DFT results

## monoclinic Ba$_7$Br$_{48}$Ca$_{16}$Cd [Cm]
r2SCAN0 results
theoretical energy gap: 5.3 eV